Mo at the Σ5 (310)[001] symmetric tilt grain boundary in fcc Cu (substituting for Cu, 2.47 solute atoms per nm²) was studied in r²SCAN + Landauer transport (remark: this method missed its lab check on pure metals' clean boundaries; what a magnetic solute adds depends strongly on the functional; the functionals differ on the solute's moment; may not be converged), where its spin-up specific resistance equals 1.21 fΩ m² and its specific resistance for spin-down electrons equals 1.21 fΩ m².